First-principles data

rhombohedral KICl2 in R-3m, no. 166 by DFT-HSE06 → ρ_calc 2.896 g/cm^3, average nearest-neighbor distance ⟨d_NN⟩ 2.783 Å, a 6.045 Å, length of lattice vector c 12.88 Å, avg. NN distance at the K site (14 neighbors) 3.818 Å
rhombohedral PbLa2SnO6 in R3, no. 146 by DFT-PBEsol → ρ_calc 7.247 g/cm^3, average nearest-neighbor distance ⟨d_NN⟩ 2.183 Å, a 5.992 Å, length of lattice vector c 15.47 Å, avg. NN distance at the La site (6 neighbors) 2.444 Å
rhombohedral BaYTe2 in R-3m, no. 166 by DFT-r2SCAN → ρ_calc 5.658 g/cm^3, average nearest-neighbor distance ⟨d_NN⟩ 3.211 Å, a 4.572 Å, length of lattice vector c 23.42 Å, avg. NN distance at the Y site (6 neighbors) 3.132 Å
CuPt-ordered InGaAs2 in R3m, no. 160 by DFT-r2SCAN → ρ_calc 5.418 g/cm^3, average nearest-neighbor distance ⟨d_NN⟩ 2.503 Å, a 4.164 Å, length of lattice vector c 20.47 Å, smallest separation between any gallium atom and another atom 2.447 Å
tetragonal SrMgF4 in I4_1/a, no. 88 by DFT-PBEsol → ρ_calc 3.710 g/cm^3, average nearest-neighbor distance ⟨d_NN⟩ 1.999 Å, a 5.418 Å, length of lattice vector c 11.46 Å, avg. NN distance at the Mg site (4 neighbors) 1.906 Å [measured: SrMgF4 (Cmcm): density = 3.9 g/cm³ (X-ray density, X-ray powder diffraction)]
orthorhombic Cs2AuF in Cmcm, no. 63 by DFT-r2SCAN → ρ_calc 5.815 g/cm^3, average nearest-neighbor distance ⟨d_NN⟩ 2.872 Å, a 4.670 Å, b-axis length 25.11 Å, length of lattice vector c 4.693 Å, avg. NN distance at the F site (6 neighbors) 3.168 Å
monoclinic K2Li2TiSe4 in C2/m, no. 12 by DFT-HSE06 → ρ_calc 3.622 g/cm^3, average nearest-neighbor distance ⟨d_NN⟩ 2.642 Å, a 14.73 Å, b-axis length 3.947 Å, length of lattice vector c 7.657 Å, angle between the a and c axes of the conventional cell 110.2 deg
cubic ScMn5 in F-43m, no. 216 by DFT-r2SCAN (remark: not the ground state; doubtful) → ρ_calc 5.260 g/cm^3, average nearest-neighbor distance ⟨d_NN⟩ 2.742 Å, a 7.390 Å, Mn-site bond distance averaged over the first neighbor shell 2.808 Å
triclinic ZrAuBr6 in P-1, no. 2 by r2SCAN+D3(BJ) → ρ_calc 5.386 g/cm^3, average nearest-neighbor distance ⟨d_NN⟩ 2.570 Å, a 6.336 Å, b-axis length 6.815 Å, length of lattice vector c 6.978 Å, Br-site bond distance averaged over the first neighbor shell 2.614 Å
orthorhombic Cs2SiAsP in Ima2, no. 46 by DFT-r2SCAN → ρ_calc 3.812 g/cm^3, average nearest-neighbor distance ⟨d_NN⟩ 2.813 Å, a 6.318 Å, b-axis length 14.46 Å, length of lattice vector c 7.623 Å, mean bond length at the P site for 2-fold coordination 2.285 Å
NbO in P4/nmm by DFT-r2SCAN → ρ_calc 7.777 g/cm^3, average nearest-neighbor distance ⟨d_NN⟩ 2.171 Å, a 2.860 Å, length of lattice vector c 5.685 Å, avg. NN distance at the Nb site (6 neighbors) 2.330 Å [measured: NbO (Pm-3m): density = 7.3 g/cm³ (X-ray)]
FrNa2I2Br in Cm by DFT-r2SCAN → ρ_calc 4.297 g/cm^3, average nearest-neighbor distance ⟨d_NN⟩ 3.251 Å, a 25.66 Å, b-axis length 4.695 Å, length of lattice vector c 8.155 Å, angle between the a and c axes of the conventional cell 108.5 deg
AgAuCuTaTe4 in P222 by DFT-r2SCAN → ρ_calc 7.308 g/cm^3, average nearest-neighbor distance ⟨d_NN⟩ 2.632 Å, a 6.055 Å, b-axis length 6.188 Å, length of lattice vector c 6.427 Å, avg. NN distance at the Ta site (10 neighbors) 2.941 Å
monoclinic Mn3FeAu2C2 in Pm, no. 6 by DFT-r2SCAN → ρ_calc 11.02 g/cm^3, average nearest-neighbor distance ⟨d_NN⟩ 2.160 Å, a 5.053 Å, b-axis length 2.931 Å, length of lattice vector c 6.717 Å, angle between the a and c axes of the conventional cell 104.7 deg
KSrRhF6 in P312 by DFT-r2SCAN → ρ_calc 3.825 g/cm^3, average nearest-neighbor distance ⟨d_NN⟩ 2.104 Å, a 5.843 Å, length of lattice vector c 5.045 Å, avg. NN distance at the K site (6 neighbors) 2.508 Å
orthorhombic AsTaO4 in Pnc2, no. 30 by DFT-r2SCAN → ρ_calc 6.951 g/cm^3, average nearest-neighbor distance ⟨d_NN⟩ 1.844 Å, a 5.240 Å, b-axis length 5.152 Å, length of lattice vector c 5.661 Å, avg. NN distance at the As site (6 neighbors) 2.201 Å